| Compound | System | Functional | Remark | Lower limit of log10 of the uptake rate on Cu(111) over that on methylated SiO2 (150 °C) | Lower limit of log10 of the uptake rate on Cu(111) over that on methylated SiO2 (250 °C) | Lower limit of log10 of the uptake rate on Cu(111) over that on methylated SiO2 (350 °C) | Upper limit of log10 of the uptake rate on Cu(111) over that on methylated SiO2 (150 °C) | Upper limit of log10 of the uptake rate on Cu(111) over that on methylated SiO2 (250 °C) | Upper limit of log10 of the uptake rate on Cu(111) over that on methylated SiO2 (350 °C) |
|---|---|---|---|---|---|---|---|---|---|
| bare Cu(111) versus amorphous SiO2 with 4.1 Si-CH3 per nm² | initial uptake of methoxo(methyl)bis(methylcyclopentadienyl)hafnium with no inhibitor, precursor at 10 Pa | transition-state theory on r2SCAN+rVV10 (no better than guessing on published processes) | this method missed its lab check on sticking probabilities; first steps on ideal surfaces, not a film's selectivity; one patch of a glass that a learned potential made; the limits are for a further step that takes 1 s or no time; the slab may have a lower form; this approach missed its lab check on selectivity; uptake on Cu(111) may be too high; uptake on methylated SiO2 may be too low | 19.5 | 15.6 | 13.2 | 24.7 | 20.6 | 17.5 |